Simulation summary

| Compound | Symmetry | System | Functional | Result |
|---|---|---|---|---|
| FeN2 | Pnnm | - | PBEsol | volume per atom 7.4 Å³/atom |
| (100) tetragonal Cs₂TeCl₄Br₂ surface | #139 | 3.8 Å film | r2SCAN | EA 3.51 eV |